| Compound | Space group | Theory | Calculated energy gap [eV] | observed |
|---|---|---|---|---|
| rock-salt NaF | Fm-3m | HSE06@PBE | 8.44 | band gap = 11.0 eV |